First-principles data

| formula | symmetry | case | theory | result |
|---|---|---|---|---|
| CuPdTa | P-6m2 | - | r2SCAN+rVV10 | (ρλ)_ab 9.215 10⁻¹⁶ Ω m²; ρλ figure of merit for c-axis transport 6.327 10⁻¹⁶ Ω m² |
| NiCoCu10 | I4/mmm | on the lattice of Ir10CoNi | r²SCAN | calculated electronic band gap 0.0 eV |